Computed values

MoAl₅ [#182] | r2SCAN+SOC | average DOS within approximately ±0.4 eV of the Fermi level: 0.187 states/eV per atom
B11 TiAu, Bi_Au, 25% Bi-doped | MN12-L | average DOS within approximately ±0.4 eV of the Fermi level: 0.960 states/eV per atom
TaSe₃ [#11], Y_Ta (site 2 of 2), 1-in-8 replacement | MS1 | average DOS within approximately ±0.4 eV of the Fermi level: 0.160 states/eV per atom
Sr₅Mg₄Zn [#123], Hg_Zn, 1-in-4 replacement | r2SCAN+SOC | average DOS within approximately ±0.4 eV of the Fermi level: 0.809 states/eV per atom
Ti₂Sn₃S₆Se₄ [#2], N_S (next to 1 Ti), 1-in-12 replacement | rVV10 | average DOS within approximately ±0.4 eV of the Fermi level: 0.341 states/eV per atom
W₂CoPt₄Cu [#123] | r2SCAN | average DOS within approximately ±0.4 eV of the Fermi level: 0.990 states/eV per atom | maximum spin magnetic moment on a single atom: 1.962 μB | spin polarisation near the Fermi level: 0.41 %
MgSc₁₄Hf [#123] | HSE06 | average DOS within approximately ±0.4 eV of the Fermi level: 1.204 states/eV per atom
Sr₂Pd₃ZnAlGa₃ [#8] | r2SCAN+SOC | average DOS within approximately ±0.4 eV of the Fermi level: 0.490 states/eV per atom
AgCu₉ [#83] | SOGGA | average DOS within approximately ±0.4 eV of the Fermi level: 0.283 states/eV per atom
MgY₆Ru₅ [#12], Pd_Ru (site 3 of 3), 1-in-10 replacement | r2SCAN+rVV10 | average DOS within approximately ±0.4 eV of the Fermi level: 0.525 states/eV per atom
TaTi3Mo2 [P4/mmm] | LDA | average DOS within approximately ±0.4 eV of the Fermi level: 1.484 states/eV per atom
ScHf₅N₅ [#2], C_N (site 2 of 3), 1-in-15 replacement | r2SCAN | average DOS within approximately ±0.4 eV of the Fermi level: 0.304 states/eV per atom
A15 Nb₃Au | LDA | average DOS within approximately ±0.4 eV of the Fermi level: 1.135 states/eV per atom
1T-TiTe₂, Cl_Te, 1-in-18 replacement | r2SCAN+D3(BJ) | average DOS within approximately ±0.4 eV of the Fermi level: 0.495 states/eV per atom
Hf₉TiIn₂ [#123], Inᵢ×, 24 atoms per supercell | PBEsol | average DOS within approximately ±0.4 eV of the Fermi level: 0.887 states/eV per atom
LiCa₂RuO₆ [#14] | HSE06 | average DOS within approximately ±0.4 eV of the Fermi level: 0.018 states/eV per atom | maximum spin magnetic moment on a single atom: 0.575 μB
MgPd₂Cu [#139], Pt_Pd (site 1 of 2), 1-in-16 replacement | r2SCAN+SOC | average DOS within approximately ±0.4 eV of the Fermi level: 0.231 states/eV per atom
Pd₆Sn₂Te [#189], V_Sn×, 27 atoms per supercell | HISS | average DOS within approximately ±0.4 eV of the Fermi level: 0.236 states/eV per atom
CaMg4Rh [Pmma] | r2SCAN+SOC | average DOS within approximately ±0.4 eV of the Fermi level: 0.506 states/eV per atom
HfRhPdSn [#216], V_Pd×, 32 atoms per supercell | TM | average DOS within approximately ±0.4 eV of the Fermi level: 0.608 states/eV per atom
RhCo₃ [#166], Ni_Co (site 4 of 4), 16.7% Ni-doped | WC | average DOS within approximately ±0.4 eV of the Fermi level: 1.287 states/eV per atom | spin polarisation near the Fermi level: -38.41 % | total magnetic moment per cell: 10.06 μB | maximum spin magnetic moment on a single atom: 1.745 μB
AgNiTe₂ [#166] | SOGGA | average DOS within approximately ±0.4 eV of the Fermi level: 0.528 states/eV per atom
Pd6SnBi2 [Cm] | BLYP | average DOS within approximately ±0.4 eV of the Fermi level: 0.385 states/eV per atom
AmCl3 [P63/m], neutral Li interstitial, 24-atom cell | HSE06 (remark: doubtful) | average DOS within approximately ±0.4 eV of the Fermi level: 0.288 states/eV per atom | spin polarisation near the Fermi level: 100 %
Pt₇In₃ [#2], Au_Pt (site 1 of 4), 1-in-21 replacement | WC | average DOS within approximately ±0.4 eV of the Fermi level: 0.503 states/eV per atom
HfCo2Al [Fm-3m], neutral Co vacancy, 32-atom cell | r2SCAN (remark: doubtful) | average DOS within approximately ±0.4 eV of the Fermi level: 0.374 states/eV per atom | spin polarisation near the Fermi level: 46.69 % | total magnetic moment per cell: 5.657 μB | maximum spin magnetic moment on a single atom: 1.096 μB
ZrNiB4 [Cmmm] | r2SCAN | average DOS within approximately ±0.4 eV of the Fermi level: 0.292 states/eV per atom
La₂PdNi₄Sb₃ [#115] | TASK | average DOS within approximately ±0.4 eV of the Fermi level: 0.609 states/eV per atom
Hf₅ZrC₃N₃ [#156], V_N× (site 1 of 3), 36 atoms per supercell | HSE06 | average DOS within approximately ±0.4 eV of the Fermi level: 0.199 states/eV per atom
HfZrC [#156] | LDA | average DOS within approximately ±0.4 eV of the Fermi level: 0.804 states/eV per atom
B1 TaC, Ti_Ta, 1-in-27 replacement | PBEsol | average DOS within approximately ±0.4 eV of the Fermi level: 0.306 states/eV per atom
CdSn₆ZnO₈ [#6], V_O× (site 6 of 8), 32 atoms per supercell | LDA | average DOS within approximately ±0.4 eV of the Fermi level: 0.128 states/eV per atom